Calculated properties

Task: estimate the DFT (r2SCAN) result for an O vacancy with added F near the interface of amorphous SiO2 on amorphous InGaZnO4 (model 2) (3.2 Å into the amorphous InGaZnO4 from interface 1) (remark: one site in one model; a nearby site is lower; a lower state of another sort isn't counted; a lower structure may be missing; includes a wider rearrangement of the stack; not checked against measurements).
Answer: energy gain on capture of a free F atom (positive if bound), Fermi level at the a-InGaZnO4 valence band maximum 5.40 eV and dissociation energy for release of a free F atom, EF at midgap of a-InGaZnO4 6.15 eV

Q: What does r²SCAN-D4//ωB97X-D3(BJ) give for the gas-phase dissociation Si2 → Si + Si (parent molecule: disilicon) (remark: not checked against measurements)?
A: The bond cleavage energy at 0 K is 3.34 eV.

Task: estimate the HSE06 on r²SCAN+rVV10 geometries result for wurtzite-type ZnO with Mg substituting 25% of the cations in c-axis-oriented columns (lowest unconstrained ferroelectric switching pathway identified for 48 f.u., Zn36Mg12O48 supercell, zero external stress) (remark: not checked against measurements).
Answer: energy barrier for polarization reversal 51.9 meV per formula unit

Q: What does ωB97M-V//ωB97X-D3(BJ) give for the gas-phase fragmentation [CHFI2]⁺ (rearranged structure) → F⁺ + CHI2 (remark: not checked against measurements)?
A: The energy change on dissociation at 0 K is 12.61 eV.

Q: What does HSE06-D3(BJ)//r²SCAN+rVV10 give for the ligand transfer F* + SiCl4 → Cl* + SiFCl3, which hands Cl to a top Ga atom (originally bonded to 3 F and 2 O) on fluorinated β-Ga2O3(010) with 11.6 F/nm² (A = 1.37 nm² per surface cell) (remark: not checked against measurements; the ligand ends on another atom; the surface is metastable, as it has a lower form)?
A: The reaction energy at infinite separation of both reactants and products is -0.88 eV.

Task: estimate the DFT (r2SCAN) result for a Si dangling bond backed by three Si atoms near the interface of SiO2 on Si0.75Ge0.25(001) under strain to Si (0.8 Å into the Si0.75Ge0.25 from interface 2, total charge 0, reaction: Si• + H2 → Si-H + H) (remark: one path at one site in one model; the released atom ends up bonded, not free; an end point may not be fully relaxed; the path dips below its end; the same calculation in HSE06 missed its lab check).
Answer: activation energy for the reverse reaction, Ea,r 0.87 eV and energy of the final state relative to the initial state 0.21 eV

Q: What does DFT (r2SCAN) give for an interstitial N2 molecule in a-InGaZnO of composition In:Ga:Zn = 2:2:1 (EF = E_CBM, with respect to N2(g), site bordering a void, geometry at charge 0: N2 molecule, both N atoms without metal bonds) (remark: a learned potential made the glass; not checked against measurements; without dispersion; one site in one model)?
A: The E_form, charge state 0 is 0.13 eV.

Q: What does HSE06-D3(BJ)//r²SCAN+rVV10 with a CCSD(T) cluster correction give for the etch step (*O)2SiF2 + HBr(g) → (*O)SiBrF2 + *OH (HBr breaking the Si-O back bond; once the site has reacted with 1 HF) on amorphous SiO2 with 4.1 OH per nm² (at the Si that starts bonded to F at 1.57, F at 1.58, O at 1.60 and O at 1.61 Å, whose 1.61 Å bond breaks, 1.45 nm² cell) (remark: r2SCAN+rVV10 missed its lab check on barriers; one patch of a glass that a learned potential made; one site of one small amorphous model; the surface is metastable, as it has a lower form)?
A: The activation energy Ea with respect to the adsorbed reactant state is 1.57 eV, the relative TS energy (separated reactants = 0) is 1.12 eV and the ΔE‡_rev is 0.97 eV.

Task: estimate the detailed balance with unit sticking on r²SCAN+rVV10//rev-vdW-DF2 result for Cu(P(CH3)3)Cp adsorbed on Cu(111) (remark: the same calculation in rev-vdW-DF2 missed its lab check on binding energies).
Answer: log10 of the desorption rate constant in s⁻¹ at 200 °C 1.8, log10 of the desorption rate constant in s⁻¹ at 300 °C 4.5 and log10 of the desorption rate constant in s⁻¹ at 400 °C 6.4

Task: estimate the RPBE on rescaled rev-vdW-DF2 geometries result for O in place of one Rh atom in the top plane of the stepped Rh(211) surface (O relaxes off the site) (remark: the same calculation in rev-vdW-DF2 missed its lab check on pure metals).
Answer: ΔE for host + H2O(g) → host with O replacing one Rh + H2(g) + Rh(s) 0.78 eV and segregation energy E_seg with respect to the same type of site at a depth of 4.5 Å (negative if this site is favoured) -3.08 eV

Task: estimate the LAK on r²SCAN geometries result for a Ga atom (neighbours O at 1.80, 1.85 and 1.86 Å; H at 1.63 Å; nearest metal Ga at 3.07 Å; 1.63 Å from the defect) at an O vacancy holding one H (charge 0; as H on metal; the missing O was bonded to 1 In and 2 Ga; nearest metals Ga at 1.9 Å, In at 1.9 Å, Ga at 2.1 Å, Ga at 3.1 Å and Ga at 3.6 Å) in amorphous 2:3:1 indium-gallium-zinc oxide (remark: a learned potential made the glass; this form is never the stable one in HSE06).
Answer: s-projected atomic spin population (PAW sphere) 0.037 electrons, p spin population ρp inside the atom's PAW sphere 0.049 electrons and local d spin magnetization in the PAW sphere 0.007 electrons

Task: estimate the rev-vdW-DF2 result for the reaction NH* + O* → OH* + N* on Si-terminated C49-TiSi2(021) (axes a < c < b) (remark: the barrier may be too low, as DFT didn't follow the whole path).
Answer: d(N–H) at the transition state for the bond being cleaved 1.45 Å, H-O bond length in the transition state (forming bond) 1.11 Å, modulus of the imaginary harmonic frequency of the transition structure on a rigid slab 614 1/cm, q_Bader(ads) at the TS -2.55 e and ZPE(TS) − ZPE(reactant state) -0.11 eV